First-principles data

compound; case; theory; remark; result
a-SiO2 slab with 4.1 surface OH per nm²; "reaction O-H* + Mo(MeCp)(CO)2(NO) → O-Mo(CO)2(NO)* + MeCpH (Mo(MeCp)(CO)2(NO) = dicarbonyl(methylcyclopentadienyl)(nitrosyl)molybdenum) at a full inhibitor layer of (dimethylamino)trimethylsilane (bound by SiMe3(NMe2) + H* → SiC3H9* + C2H7N; 2.8 per nm²), less one molecule per cell,, 1.45 nm² supercell, gas pressure 10 Pa"; transition-state theory on optB88-vdW//r2SCAN+rVV10; "not checked against measurements; from a constrained structure, not a true saddle; one patch of a glass that a learned potential made; the slab has a lower form; with estimated vibrations"; "Arrhenius activation energy of the reaction from the adsorbed state (250 °C) 1.16 eV; log10 of the rate constant of the reaction from the adsorbed state in s⁻¹ (250 °C) 1.6; log10 of the reaction probability per collision (250 °C) -8.3"
a-InGaZnO4 slab with 6.9 surface OH per nm²; reaction O-H* + MoF6 → O-MoF5* + HF (with that O pulled off the surface in the product's settled form), 1.16 nm² periodic slab model; HSE06-D3(BJ)//r2SCAN+rVV10; "not checked against measurements; one patch of a glass that a learned potential made; the slab has a lower form"; reaction energy (from the separated reactants to the separated products, with the surface annealed) -1.24 eV